First-principles data

Compound & Symmetry & Case & Functional & Result \\
\hline
Nb$_4$ZnC$_2$P & P-6m2 & - & r2SCAN+SOC & average DOS within approximately ±0.2 eV of the Fermi level 0.298 states/eV per atom \\
In$_2$Ga$_3$As$_3$Bi$_2$ & R3m & on the lattice of In2Ga3As3Sb2 & TPSS & average DOS within approximately ±0.2 eV of the Fermi level 0.103 states/eV per atom \\
Ta$_4$BN & I-4m2 & - & r²SCAN & average DOS within approximately ±0.2 eV of the Fermi level 0.626 states/eV per atom; ħω_p (directional average) 3.361 eV; intraband plasma frequency ω$_p$ (E ∥ ab) 3.714 eV; intraband plasma frequency ω$_p$ (E ∥ c) 2.511 eV; direction-averaged ρλ 14.58 10⁻¹⁶ Ω m²; ρλ perpendicular to the c-axis 11.61 10⁻¹⁶ Ω m² \\
ZnIr2Sn2 & P-3m1 & on the lattice of MgIr2Sn2 & vdW-DF-cx & average DOS within approximately ±0.2 eV of the Fermi level 0.479 states/eV per atom \\
MnFe$_7$ & Fm-3m & - & AM05+SOC & average DOS within approximately ±0.2 eV of the Fermi level 1.267 states/eV per atom; maximum site-projected spin moment 3.011 μ_B; maximum absolute local orbital moment 0.066 μ_B \\
YScAu$_2$Ga$_2$ & P-3m1 & - & r2SCAN+SOC & average DOS within approximately ±0.2 eV of the Fermi level 0.340 states/eV per atom \\
Cu3Au-type PtCu$_3$ & - & +1% uniaxial strain along [110] & WC & average DOS within approximately ±0.2 eV of the Fermi level 0.480 states/eV per atom; ⟨v$_F$⟩ 5.591 10⁵ m/s \\
GdAgGa$_2$Al & I-4m2 & - & LDA (VWN) & average DOS within approximately ±0.2 eV of the Fermi level 0.342 states/eV per atom; degree of spin polarisation around E$_F$ -38.16 %; maximum site-projected spin moment 6.928 μ_B \\